Calculated properties

Calculations on MgZn₄Te₂Se₃ [P1, #1] with HLE16 yield a harmonic average of the effective mass of holes over crystal directions of 0.520 m₀.